1. Ba<sub>3</sub>InO (Pm-3m): TM density of states within about 0.2 eV of the Fermi energy 0.975 states/eV per atom